Formula  Symmetry  Functional  Volume per atom [Å3/atom]
Cr<sub>3</sub>Cl<sub>5</sub>F  Cmmm, orthorhombic  r2SCAN+U+rVV10  21.4
Cs<sub>3</sub>VO<sub>2</sub>(SO<sub>4</sub>)<sub>2</sub>  P2/c, monoclinic  r²SCAN  19.9
Y<sub>3</sub>CoIn  P-1, triclinic  r²SCAN  26.1
Sc<sub>9</sub>C<sub>2</sub>Bi<sub>3</sub>  P-3m1, trigonal  r²SCAN  20.4